Calculated properties

Hg2Be3Se3Te2 (Cm), +2% uniaxial strain along [010] by DFT-PBEsol (remark: doubtful) -> hole effective mass m$_{h}$* harmonically averaged over directions 0.386 m_0
ordered Cu$_{2}$ZnSi$_{0.5}$Ge$_{0.5}$S$_{4}$ (Amm2, No. 38) by DFT (LDA) -> hole effective mass m$_{h}$* harmonically averaged over directions 0.376 m_0
Mg$_{2}$O$_{8}$STe (P$\bar{4}$m2, No. 115) by DFT-r2SCAN (remark: doubtful) -> hole effective mass m$_{h}$* harmonically averaged over directions 3.300 m_0
PbZrN2 (R-3m) by r²SCAN+rVV10 -> hole effective mass m$_{h}$* harmonically averaged over directions 0.332 m_0
thiourea (CH4N2S) phase VI (Pnma), at 2 GPa by r²SCAN+D3(BJ) -> hole effective mass m$_{h}$* harmonically averaged over directions 1.708 m_0
Bi$_{2}$Li$_{2}$O$_{4}$Se$_{2}$Zr (I4/mmm, No. 139) by r²SCAN+rVV10 -> hole effective mass m$_{h}$* harmonically averaged over directions 0.658 m_0
C$_{14}$H$_{12}$N$_{2}$O$_{4}$ (P$\bar{1}$, No. 2), pressurized to 3 GPa by sX-LDA (remark: doubtful) -> hole effective mass m$_{h}$* harmonically averaged over directions 1.899 m_0
Cd$_{6}$O$_{8}$Ti (Fm$\bar{3}$m, No. 225) by MGGAC -> hole effective mass m$_{h}$* harmonically averaged over directions 0.910 m_0
wurtz-stannite CdCu$_{2}$Se$_{4}$Si by DFT-r2SCAN -> hole effective mass m$_{h}$* harmonically averaged over directions 0.381 m_0, median optical transition energy 4.829 eV
K2SBr3F3 (Fmm2) by DFT-PBEsol (remark: doubtful) -> hole effective mass m$_{h}$* harmonically averaged over directions 2.181 m_0
ordered Al$_{0.25}$Ga$_{0.75}$SI (Cm, No. 8) by EV93 -> hole effective mass m$_{h}$* harmonically averaged over directions 0.860 m_0
ordered Zn$_{0.75}$Hg$_{0.25}$S$_{0.75}$Te$_{0.125}$Se$_{0.125}$ (Imm2, No. 44), +0.8% isotropic strain within the (001) plane by DFT-PBEsol -> hole effective mass m$_{h}$* harmonically averaged over directions 0.225 m_0, strain energy 0.548 meV/atom, direction-averaged in-plane stress σ$_{ip}$ (positive for tension) 0.562 GPa
CdCl$_{6}$K$_{2}$Sn (R3, No. 146), keeping the K$_{2}$CdSnBr$_{6}$ lattice by DFT-PBEsol -> hole effective mass m$_{h}$* harmonically averaged over directions 0.956 m_0, single-crystal elastic constant C11 3.61 GPa, single-crystal elastic constant C12 6.98 GPa, single-crystal elastic constant C13 -7.25 GPa, single-crystal elastic constant C33 -2.88 GPa
MoO$_{8}$V$_{2}$ (Cmm2, No. 35) by DFT-r2SCAN -> hole effective mass m$_{h}$* harmonically averaged over directions 1.941 m_0
FGeH$_{3}$ (P2$_{1}$/c, No. 14) by r²SCAN+D3(BJ) (remark: doubtful) -> hole effective mass m$_{h}$* harmonically averaged over directions 2.334 m_0
C$_{2}$H$_{6}$Cl$_{5}$SeTa (Cmc2$_{1}$, No. 36), +2.25% shear, axes [001] and [100] by rVV10 (remark: doubtful: the cell may not be fully relaxed) -> hole effective mass m$_{h}$* harmonically averaged over directions 3.513 m_0, strain energy 0.001 meV/atom, τ 0.064 GPa
CrNi$_{2}$O$_{6}$Ta (R3, No. 146) by DFT-PBEsol -> hole effective mass m$_{h}$* harmonically averaged over directions 3.623 m_0, largest single-site spin moment (m$_{max}$) 2.331 μB
AgAlMg$_{2}$Te$_{4}$ (I$\bar{4}$2m, No. 121), -1% isotropic strain within the (100) plane by DFT-r2SCAN -> hole effective mass m$_{h}$* harmonically averaged over directions 0.485 m_0, strain energy 0.910 meV/atom, direction-averaged in-plane stress σ$_{ip}$ (positive for tension) -0.453 GPa
monoclinic C12H8AuN5O3 (C2, monoclinic), biaxially strained by -0.75% in the (001) plane by r²SCAN+D3(BJ) (remark: doubtful) -> hole effective mass m$_{h}$* harmonically averaged over directions 2.232 m_0
Mg$_{2}$O$_{4}$Pb (C2/m, No. 12) by DFT-r2SCAN (remark: doubtful) -> hole effective mass m$_{h}$* harmonically averaged over directions 2.264 m_0
C$_{2}$H$_{6}$Zn (P2$_{1}$/c, No. 14), pressurized to 2 GPa by PBEsol+D3(BJ) (remark: doubtful) -> hole effective mass m$_{h}$* harmonically averaged over directions 1.573 m_0
C$_{4}$H$_{6}$N$_{6}$S$_{3}$ (C2/c, No. 15) by rVV10 -> hole effective mass m$_{h}$* harmonically averaged over directions 1.936 m_0
CdI$_{3}$ (C2, No. 5), +0.8% isotropic strain within the (100) plane by mBEEF -> hole effective mass m$_{h}$* harmonically averaged over directions 1.680 m_0, median optical transition energy 5.322 eV
CdGeRb$_{2}$Se$_{4}$ (I$\bar{4}$, No. 82), +3% shear, axes [100] and [001] by DFT-r2SCAN -> hole effective mass m$_{h}$* harmonically averaged over directions 0.802 m_0, strain energy 0.888 meV/atom, τ 0.298 GPa
C28H32CdO9 (C2), at 3 GPa by DFT (LDA) (remark: doubtful) -> hole effective mass m$_{h}$* harmonically averaged over directions 5.426 m_0
AsFO (P2$_{1}$, No. 4), -1% isotropic strain within the (010) plane by rev-vdW-DF2 -> hole effective mass m$_{h}$* harmonically averaged over directions 1.814 m_0, strain energy 0.685 meV/atom, direction-averaged in-plane stress σ$_{ip}$ (positive for tension) -0.323 GPa
F$_{12}$MnPbTl$_{4}$ (R$\bar{3}$m, No. 166), pressurized to 6 GPa by LAK -> hole effective mass m$_{h}$* harmonically averaged over directions 1.649 m_0, largest single-site spin moment (m$_{max}$) 2.782 μB
Ca$_{3}$F$_{2}$Sn (Cmcm, No. 63), pressurized to 0.5 GPa by SG4 (remark: doubtful) -> hole effective mass m$_{h}$* harmonically averaged over directions 0.530 m_0
Cl$_{6}$W (R$\bar{3}$, No. 148), pressurized to 3 GPa by r²SCAN+D3(BJ) -> hole effective mass m$_{h}$* harmonically averaged over directions 0.784 m_0
CuCoSnS4 (Imma) by DFT-r2SCAN -> hole effective mass m$_{h}$* harmonically averaged over directions 2.051 m_0, G$_{H}$ 51.60 GPa, isotropic Young's modulus in the Voigt–Reuss–Hill (VRH) scheme 131.2 GPa, Hill-averaged Poisson ratio 0.272, isotropic aggregate V$_{P}$ 5.786 km/s
HfPbS$_{3}$ (R3c, No. 161), -1.6% isotropic strain within the (0001) plane by DFT-PBEsol -> hole effective mass m$_{h}$* harmonically averaged over directions 0.577 m_0, strain energy 5.141 meV/atom, direction-averaged in-plane stress σ$_{ip}$ (positive for tension) -2.165 GPa
LiLuNiPb (F$\bar{4}$3m, No. 216), +1.5% isotropic strain within the (001) plane by DFT-PBEsol (remark: doubtful: the gap is so narrow that the bands may be inverted) -> hole effective mass m$_{h}$* harmonically averaged over directions 0.232 m_0